DFT results

| Formula | Case | Theory | Remark | net Bader charge per unit area of the H [e/nm²] |
|---|---|---|---|---|
| the bcc Mo(110) / 7.1 H atoms per nm² / bcc Mo(110) junction | listed from the bottom up, close-packed rows parallel | r2SCAN meta-GGA | an idealized interface | -3.9 |
| CsCl-type RuAl(110) / H (7.9 atoms/nm²) / CsCl-type RuAl(110) stack | listed in order from bottom to top, close-packed rows aligned in plane | r2SCAN meta-GGA | an idealized interface | -4.0 |
| junction of two C54 TiSi2(001) slabs with an interlayer of 6.8 hydrogen atoms per nm² | stack given bottom-up, no twist between close-packed rows, shortest axis a, longest axis c | r2SCAN meta-GGA | an idealized interface | -4.3 |
| MnP-type NiSi(010) / H (7 atoms/nm²) / MnP-type NiSi(010) stack | listed in order from bottom to top, close-packed rows aligned in plane | r2SCAN meta-GGA | an idealized interface; a lower structure may exist | -2.1 |
| the fcc Cu(111) / 3 H atoms per nm² / fcc Cu(111) junction | listed from the bottom up, close-packed rows parallel, the two leads aligned | r2SCAN meta-GGA | an idealized interface | -0.8 |